{"formula": "trigonal Pr2MgNiO6", "sg": "No. 159", "xc": "DFT (r2SCAN)", "V/N [A^3/atom]": 12}
{"formula": "TiFe6Co", "sg": "I4/mmm", "xc": "DFT (r2SCAN)", "theoretical density [g/cm³]": 7.67, "signed distance to the hull of all other phases (positive above) [meV per atom]": 43, "cohesive energy [eV per atom]": 4.78, "density of states at the Fermi level [per eV per atom]": 0.41}
{"formula": "rhombohedral Sr4Ca5MgTe10", "sg": "No. 166", "xc": "DFT (r2SCAN)", "magnetization M [Bohr magnetons per atom]": 0.0}
{"formula": "cubic CrB4O6N", "sg": "No. 216", "xc": "r²SCAN+U", "ΔEf [eV per atom]": -2.4}
{"formula": "hexagonal AlTaN2", "sg": "No. 194", "case": "temperature: 300", "xc": "Boltzmann equation in r²SCAN", "average lattice thermal conductivity at 300 K from the Boltzmann transport equation with r2SCAN [W/m-K]": 48.78, "κ_lat along the lowest-conductivity axis (T = 300 K, BTE, r²SCAN) [W/m-K]": 35.07, "lattice thermal conductivity anisotropy ratio κ_max/κ_min at 300 K (BTE, r2SCAN)": 1.59, "mean relative phonon linewidth at 300 K (BTE, r2SCAN) [%]": 0.57, "relative coherence contribution to the lattice thermal conductivity at 300 K (BTE, r2SCAN) [%]": 0.23}
{"formula": "(201) tetragonal Ac2InGe2 surface", "sg": "No. 127", "xc": "DFT (PBEsol)", "workfunction [eV]": 3.2}
{"formula": "monoclinic Pd3Si2", "sg": "No. 11", "xc": "DFT (r2SCAN)", "magnetization M [Bohr magnetons per atom]": 0.0}
{"formula": "tetragonal LiSrGaAl2N4", "sg": "No. 84", "xc": "r²SCAN+rVV10", "theoretical density [g/cm³]": 4.35, "signed distance to the hull of all other phases (positive above) [meV per atom]": 17, "cohesive energy [eV per atom]": 4.88}
{"formula": "cubic Pb2Pd3O9", "sg": "No. 197", "xc": "DFT (r2SCAN)", "elastic shear modulus [GPa]": 42, "E-modulus [GPa]": 103}
{"formula": "trigonal K3Na4Mn12Ga4As12Te4", "sg": "No. 164", "xc": "DFT (r2SCAN)", "theoretical density [g/cm³]": 4.34, "signed distance to the hull of all other phases (positive above) [meV per atom]": 89, "cohesive energy [eV per atom]": 3.15, "density of states at the Fermi level [per eV per atom]": 0.12}
{"formula": "Sr2Rh4B3", "sg": "C2", "xc": "DFT (r2SCAN)", "magnetization M [Bohr magnetons per atom]": 0.0}
{"formula": "hexagonal RbPrCdS3", "sg": "No. 186", "xc": "DD-RSH-CAM", "remark": "4f levels left out", "calculated band gap [eV]": 3.8}
{"formula": "(011) orthorhombic CsRbMgCd2Te4 surface", "sg": "No. 55", "xc": "r²SCAN+rVV10", "surface energy γ [J/m²]": 0.3}
{"formula": "monoclinic Tl3TmF6", "sg": "No. 14", "xc": "derived from HSE06, and from the Bethe-Salpeter equation (on r²SCAN's bands, from G0W0's gap), with any spin-orbit correction", "optical gap (first bright exciton, SOC-corrected) [eV]": 5.74}
{"formula": "orthorhombic Sr2PbZr3O9", "sg": "No. 62", "xc": "hybrid DFT (HSE06)", "calculated band gap [eV]": 4.8}
{"formula": "(10-12) hexagonal Sc4ZrP5 surface", "sg": "No. 194", "xc": "DFT (PBEsol)", "workfunction [eV]": 4.1}